hexagonal perovskite Ba5Nb4O15, nickel-for-niobium substitution (3-fold site), 1 in every 4 substituted / HSE06 / unit-cell parameter a 5.732 Å / unit cell dimension c 11.70 Å / mean dopant–neighbour distance over the 3 closest atoms 1.741 Å / per-atom volume change ΔV/V0 -3.011 %
TiTa5Al2C4 in P-3m1, vanadium-for-tantalum substitution (site 2 of 3), 1 in every 20 substituted / r2SCAN / unit-cell parameter a 3.079 Å / unit cell dimension c 18.97 Å / mean dopant–neighbour distance over the 3 closest atoms 2.097 Å / per-atom volume change ΔV/V0 -0.628 %
WReS4, isolated sheet / r2SCAN / unit-cell parameter a 3.244 Å / b lattice parameter 5.516 Å / average nearest-neighbor distance 2.388 Å / separation of the outermost nuclei along the surface normal 3.136 Å / average nearest-neighbor distance around S (CN = 3) 2.403 Å
BaTiO3 (barium titanium oxide) in C2221, scandium-for-barium substitution (site 2 of 2), 1 in every 6 substituted / r2SCAN / unit-cell parameter a 5.783 Å / b lattice parameter 9.749 Å / unit cell dimension c 14.12 Å / mean dopant–neighbour distance over the 12 closest atoms 2.761 Å / per-atom volume change ΔV/V0 -0.534 %
Mg2ZnNiF8 in P-1 / r2SCAN / unit-cell parameter a 4.647 Å / b lattice parameter 5.561 Å / unit cell dimension c 5.563 Å / mass per unit volume 4.076 g cm⁻³ / average nearest-neighbor distance 1.983 Å / average nearest-neighbor distance around Ni (CN = 6) 2.007 Å
Hf5Ti3C8 in Cm, N substituting for C (site 4 of 8), 1 in 24 / r2SCAN / unit-cell parameter a 5.557 Å / b lattice parameter 3.209 Å / unit cell dimension c 20.90 Å / mean dopant–neighbour distance over the 6 closest atoms 2.302 Å / per-atom volume change ΔV/V0 -0.275 %
Hf4PtSe6Te4 in P3m1, phosphorus-for-tellurium substitution (site 4 of 4), with 8.33% phosphorus / r2SCAN+D3(BJ) / unit-cell parameter a 3.822 Å / unit cell dimension c 31.24 Å / mean dopant–neighbour distance over the 3 closest atoms 2.536 Å / per-atom volume change ΔV/V0 -1.523 %
Hf3Si3N8 in C2 / r2SCAN / unit-cell parameter a 9.279 Å / b lattice parameter 7.335 Å / unit cell dimension c 6.596 Å
Zn2BiVO6 in P-1, titanium-for-bismuth substitution, 1 in every 4 substituted / HSE06 / unit-cell parameter a 5.611 Å / b lattice parameter 6.805 Å / unit cell dimension c 6.974 Å / mean dopant–neighbour distance over the 3 closest atoms 1.839 Å / per-atom volume change ΔV/V0 -2.974 %
Mg2Pd8Zn in Cmmm / r2SCAN / unit-cell parameter a 5.614 Å / b lattice parameter 5.619 Å / unit cell dimension c 10.82 Å
MnRh4AuGa2 in P4/mmm / PBEsol / unit-cell parameter a 3.997 Å / unit cell dimension c 6.922 Å
Ge3Si in P21/m / r2SCAN / unit-cell parameter a 6.855 Å / b lattice parameter 3.958 Å / unit cell dimension c 12.98 Å